DFT results

RPBE gives orthorhombic InPd$_{4}$Mn(010) surface in Cmcm, #63 (remark: on (010), C next to Pd, O to Mn and Pd) a RPBE energy of CO$_{2}$ fragments coadsorbed on neighboring sites of 0.17 eV.
RPBE gives orthorhombic ordered Pd$_{2}$In$_{0.5}$Al$_{0.5}$(120) surface in Pmn2$_{1}$, #31 (remark: on (120), C next to Pd, O to Al and In) a RPBE energy of CO$_{2}$ fragments coadsorbed on neighboring sites of 0.03 eV.
RPBE predicts that rhombohedral Mo$_{6}$NpS$_{8}$(11-20) surface in R-3, #148 (remark: on (11−20), C next to Mo, O to Np) has a RPBE energy of CO$_{2}$ fragments coadsorbed on neighboring sites of -0.28 eV.
RPBE gives the (001) surface of ErPt5Ga2 in I4/mmm (remark: on (001), nearest to Ga) a RPBE energy of CO$_{2}$ fragments coadsorbed on neighboring sites of 2.22 eV.
RPBE predicts that the (110) surface of ZnSnSb2 in I-42d (remark: on (110), C nearest to Sn, O to Sb and Zn) has a RPBE energy of CO$_{2}$ fragments coadsorbed on neighboring sites of 1.55 eV.
RPBE gives the (010) surface of V3Ni9Cu2 in Cmmm (remark: on (010), C next to Ni, O to Cu and Ni) a RPBE energy of CO$_{2}$ fragments coadsorbed on neighboring sites of 0.52 eV.
RPBE predicts that the (110) surface of MgSnSb2 in I-42d (remark: on (110), C nearest to Sb, O to Mg and Sb) has a RPBE energy of CO$_{2}$ fragments coadsorbed on neighboring sites of 0.46 eV.
RPBE gives monoclinic In$_{2}$Tl$_{2}$PtPd$_{3}$Ba$_{2}$(11-2) surface in Pm, #6 (remark: on the second side of (11−2), C next to Pt, O to Ba, In and Pd) a RPBE energy of CO$_{2}$ fragments coadsorbed on neighboring sites of 0.13 eV.